First-principles data

BeMgSe2 (P63mc, No. 186) / DFT (PBE) / elastic constant C13: 32.71 GPa / elastic constant C33: 124.0 GPa / elastic constant C44: 19.26 GPa
NiCrAs (P-62m, No. 189), under +4.5% shear between [11-20] and [1-100] / DFT (PBEsol) / calculated band gap: 0.00 eV